{"compound": "freestanding (101)-oriented Hf0.5Zr0.5O2 thin film 8 cation layers thick, cut from the ferroelectric orthorhombic Pca2_1 phase", "system": "polar axis c, Hf and Zr in alternate planes, with 3 × (O replaced by NH) on each face per 37 Å² cell", "method": "r2SCAN+rVV10", "remark": "not checked against measurements; it may have no barrier to the lower form; only metastable", "normalised mid-film polar displacement δ/δ_bulk along the bulk displacement direction [%]": 54, "magnitude of the in-plane relative cation–anion displacement in the middle of the slab [Å]": 0.181, "relative cation–anion displacement at the centre of the film (positive for cations shifted towards the positive surface) [Å]": 0.036}
{"compound": "amorphous InGaZnO4 generated with a cooling rate of 3 K/ps", "system": "O atom (of a hydroxyl; neighbours In at 2.18 Å (which has 5 O), In at 2.26 Å (4 O); H at 0.975 Å; 0.98 Å from the defect) at interstitial H (charge -1; as a hydroxyl; nearest metals Ga at 2.4 Å, In at 2.5 Å, Zn at 2.6 Å, In at 2.6 Å and Ga at 3.5 Å)", "method": "LAK ΔSCF on r2SCAN geometries", "remark": "a learned potential made the glass; metals trap two of the electrons, and in HSE06 such forms are almost never as stable as charge +1; includes a lasting rearrangement of the glass; without the cell's charged background, about 0.2 eV higher per unit of positive charge", "E_B(O 1s) − ⟨E_B(O 1s, defect-free film)⟩ [eV]": 0.53}
{"compound": "gas-phase reaction In(iPrCp) → In + iPrCp", "method": "PBE0-D3(BJ)", "shortest In-C bond length to the leaving ligand in the reactant [Å]": 2.601, "longest In-C bond length to the leaving ligand in the reactant [Å]": 2.628, "sum of Wiberg-Mayer bond orders to the leaving ligand": 1.15, "q_Bader(leaving ligand) in the reactant [e]": -0.53, "electronic bond dissociation energy without fragment relaxation [kJ/mol]": 336}
{"compound": "gaseous Al(C5Me5)", "system": "name: (pentamethylcyclopentadienyl)aluminium", "method": "ωB97M-V without VV10//ωB97X-D3(BJ)", "total dipole moment [D]": 1.80}
{"compound": "dissociation of adsorbed CH2N into CH2* and N* on Si-terminated t-WSi2(112) (tetragonal)", "method": "r2SCAN+rVV10//rev-vdW-DF2", "remark": "the same calculation in rev-vdW-DF2 missed its lab check; the surface itself rearranges", "intrinsic activation energy of the surface step, from the adsorbed reactant [eV]": 1.06}
{"compound": "diamond cubic Si", "system": "Ga interstitial (Ga(i)), charge +1, atom: Ga with 10 Si at 2.49 to 2.78 Å, part of the defect", "method": "HSE06 ΔSCF on r2SCAN geometries", "remark": "such values missed their lab check, which had only other elements; one k-point can split like atoms by about 0.3 eV", "Ga 2p binding energy minus that of gallium substituting for silicon in charge state -1 [eV]": 1.79}
{"compound": "tetragonal (P42/nmc) ZrO2 with Gd on 6.25% of the cation sites and Nb on 6.25% of the cation sites", "system": "stress-free, one quasi-random Zr28Gd2Nb2O64 cell", "method": "DFT (LDA)", "remark": "not checked against measurements", "shortest pseudocubic lattice parameter [Å]": 5.041, "intermediate pseudocubic lattice constant [Å]": 5.071, "pseudocubic long-axis length [Å]": 5.106}
{"compound": "HfBr4 on dehydrated amorphous SiO2 with strained, exposed Si and 1.4 free OH/nm²", "system": "coverage 0.69 per nm², intact", "method": "HSE06-D3//r2SCAN+rVV10", "remark": "the same calculation in r2SCAN+rVV10 missed its lab check; one small patch, and a learned potential made the glass; the surface is metastable, as it has a lower form; at best metastable, as a reacted form is lower in r2SCAN+rVV10", "E_slab+ads − E_slab − E_ads,free [eV]": -1.42}
{"compound": "gaseous PH2Et", "system": "name: ethylphosphine", "method": "ωB97M-V//ωB97X-D3(BJ)", "P 3p contribution to the orbital from which the electron is removed in vertical ionisation [%]": 70, "P 3s contribution to the orbital from which the electron is removed in vertical ionisation [%]": 12, "C 2p contribution to the orbital from which the electron is removed in vertical ionisation [%]": 10, "H 1s contribution to the orbital from which the electron is removed in vertical ionisation [%]": 6, "r.m.s. radius of the orbital that loses an electron on vertical ionisation [Å]": 1.6}
{"compound": "zinc-blende SiGe", "space_group": "F-43m", "system": "vacancy of Si next to interstitial F, an ordered alloy, net spin 0 μB at charge +1 and 1 μB at charge 0", "method": "hybrid DFT (HSE06)", "remark": "the same atoms are lower as another defect; such energies were too low in their lab check", "vertical photoluminescence energy for electron capture at charge +1 [eV]": 0.62, "E_abs for electron photoemission to the conduction band from q = 0 (vertical) [eV]": 0.96, "vertical emission energy for radiative capture of a hole by the defect in charge state 0 [eV]": 0.14, "vertical photoionization energy for hole emission from charge state +1 [eV]": 0.47}
{"compound": "F-43m SiGe containing 2.2×10²⁰ cm⁻³ of Ga_Si defects (0.926% of Si sites)", "system": "ordered alloy, periodic array of neutral dopants, at the undoped r2SCAN lattice", "method": "DFT (r2SCAN)", "remark": "the same calculation in HSE06 missed its lab check", "effect of spin-orbit interaction on the optical effective mass m*_opt (pure host, rigid bands, equal hole count) [%]": 18}
{"compound": "cleavage of the Si–H bond in the SiGe cluster model Si(GeH3)F2-H by aqueous F⁻", "system": "3 further explicit waters, etchant at 1 mol/L, an alternative to the lowest path found, associative path", "method": "r2SCAN-D4/SMD//B3LYP-D4", "remark": "this method missed its lab check; rough, as a constrained structure stands in for a saddle", "Δ‡G at 25 °C (greatest increase from the reactants or any preceding local minimum) [kJ/mol]": 71.3}